DFT results

Zn₃MgS₄ in P4̄3m, no. 215, in the unit cell of Zn₃CdS₄
functional: r²SCAN
remark: without LO-TO splitting
highest phonon wavenumber at q = 0 (without LO–TO splitting): 347 1/cm

LaTlSTe in R3m, no. 160
functional: WC
calculated energy gap: 1.3 eV

GaAgBe₂Se₄ in I4̄2m, no. 121
functional: revTPSS
calculated direct band gap: 1.812 eV

ZrS in P4/nmm, no. 129, (110) in-plane biaxial strain of -0.8%
functional: HSE12s
D(E) averaged from about 0.2 eV below to about 0.2 eV above E_F: 0.550 states/eV per atom

GaAlMg₂Li₂O₆ in C2, no. 5
functional: r²SCAN
minimum optical phonon frequency ω_min at the Γ point (imaginary modes negative): 193.2 1/cm

WPbBaO₆ in P312, no. 149
functional: HSE
mean atomic volume: 16 Å³ per atom

Hg₂Cd₃S₄Te in Imm2, no. 44, (100) in-plane biaxial strain of +3%
functional: r2SCAN+SOC
calculated energy gap: 0.0 eV

SrOBr in C2/m, no. 12, at p = 6 GPa
functional: HISS
calculated direct band gap: 5.500 eV